Calculated properties

crystal & theory & remark & result \\
\hline
AgZn on ZnSe(110) & DFT (r2SCAN) & - & interfacial energy 0.91 J m⁻² \\
Si0.9375Sn0.0625/Ge on Si(001) & HSE06 + spin-orbit coupling & - & conduction band lineup (Ge measured from Si$_{0.9375}$Sn$_{0.0625}$) 0.418 eV; valence band lineup (Si$_{0.9375}$Sn$_{0.0625}$ measured from Ge) -0.808 eV; calculated energy gap of Si$_{0.9375}$Sn$_{0.0625}$ 0.846 eV; calculated energy gap of Ge 0.455 eV \\
zircon-type HfSiO$_4$(101)/orthorhombic YBO$_3$(100) heterojunction & r2SCAN+rVV10 with HSE06 band edges & - & valence band lineup (HfSiO$_4$ measured from YBO$_3$) -0.20 eV; conduction band lineup (HfSiO$_4$ measured from YBO$_3$) -0.03 eV \\
rock-salt NdTe(100)/cubic Sc$_2$O$_3$(100) & r2SCAN+rVV10 & this method failed a lab check: work of separation & ideal work of separation (W$_{sep}$) 0.94 J m⁻² \\